elementary step HCOOH* → HCOO* + H* on (CH3)3CN-covered Mo(321) with 3.0 preadsorbed (CH3)3CN per nm², 1.67 nm² cell by optB88-vdW//rev-vdW-DF2 (remark: the same calculation in rev-vdW-DF2 missed its lab check on clean surfaces' barriers; the layer has a lower arrangement that the search missed; counts from the reactant's rearranged layer; the search may have missed a lower arrangement of the layer; the clean surface's cell may differ in width) => ΔETS relative to the clean surface (gas-phase reference for both) 0.20 eV
the reaction CuCl* + H* → Cu* + HCl* on Al-terminated θ-CuAl2(001) precovered with 19.2 H per nm², 1.46 nm² cell by RPBE//rev-vdW-DF2 (remark: the surface itself rearranges; the layer rearranges into a higher form than its reference, and a lower one may exist; the clean surface's value is doubtful) => ΔETS relative to the clean surface (gas-phase reference for both) 0.97 eV
dissociation of adsorbed HCOOH into adsorbed COOH and H on the Ir(111) surface precovered with 1.9 MeCp ligands per nm², 1.61 nm² cell by RPBE//rev-vdW-DF2 (remark: the clean surface's cell may differ in width) => ΔETS relative to the clean surface (gas-phase reference for both) 0.10 eV
step HCOOH* → HCOO* + H* on DMBD-precovered Ru(0001) (1.3 DMBD/nm²), 1.59 nm² cell, dmbd: 2,3-dimethylbutadiene by optB88-vdW//rev-vdW-DF2 (remark: the same calculation in rev-vdW-DF2 missed its lab check on clean surfaces' barriers; the clean surface's cell may differ in width) => ΔETS relative to the clean surface (gas-phase reference for both) -0.10 eV
the reaction Ru(Me-amd)2(CO)2* → Ru(Me-amd)2(CO)* + CO* on Al-terminated RuAl(100) precovered with 14.9 Al per nm², 1.61 nm² cell, Me-amd: N,N'-dimethylacetamidinate by optB88-vdW//rev-vdW-DF2 (remark: the same calculation in rev-vdW-DF2 missed its lab check on clean surfaces' barriers; the saddle has no imaginary mode on a rigid slab; the surface itself rearranges; the layer is metastable; an earlier saddle may be higher; it binds differently on the clean surface) => ΔETS relative to the clean surface (gas-phase reference for both) -0.39 eV
the reaction Si2Cl6* → 2 SiCl3* on Ni/Si-terminated NiSi(111) precovered with 1.7 CH2CHCH2 per nm², 1.16 nm² cell by rev-vdW-DF2 (remark: this method missed its lab check on clean surfaces' barriers; the layer rearranges into a higher form than its reference, and a lower one may exist; DFT didn't follow the whole path; the clean surface's value is doubtful; it binds differently on the clean surface) => ΔETS relative to the clean surface (gas-phase reference for both) 0.35 eV
SiH3CH3* → CH3* + SiH3* step on Si-terminated C54 TiSi2(111) at a pre-coverage of 8.8 Si nm⁻², 1.36 nm² cell by optB88-vdW//rev-vdW-DF2 (remark: the same calculation in rev-vdW-DF2 missed its lab check on clean surfaces' barriers; it binds differently on the clean surface) => ΔETS relative to the clean surface (gas-phase reference for both) 0.86 eV
reaction Rh(hfac)(CO)2* → Rh(CO)2* + hfac* on Rh(211) precovered with 1.1 hfac per nm², 1.78 nm² cell, hfac: hexafluoroacetylacetonate by rev-vdW-DF2 (remark: this method missed its lab check on clean surfaces' barriers; DFT didn't follow the whole path; it binds differently on the clean surface; the clean surface's value is doubtful) => ΔETS relative to the clean surface (gas-phase reference for both) 1.61 eV
CH2C(a) → CHC(a) + H(a) on Al-terminated Al3Ti(110) predosed to a coverage of 10.7 C atoms/nm², 1.4 nm² cell by rev-vdW-DF2 (remark: this method missed its lab check on clean surfaces' barriers; the layer has a lower arrangement that the search missed; the surface itself rearranges; counts from the reactant's rearranged layer; may include a further rebuilding of the surface) => ΔETS relative to the clean surface (gas-phase reference for both) -1.26 eV
SiHCl3* → SiHCl2* + Cl* on Si-terminated tetragonal WSi2(112) with 14.5 preadsorbed Si atoms/nm², 1.24 nm² cell by r²SCAN+rVV10//rev-vdW-DF2 (remark: the same calculation in rev-vdW-DF2 missed its lab check on clean surfaces' barriers; the search may have missed a lower arrangement of the layer; the saddle is mainly another motion than the bond's breaking; it binds differently on the clean surface) => ΔETS relative to the clean surface (gas-phase reference for both) -0.21 eV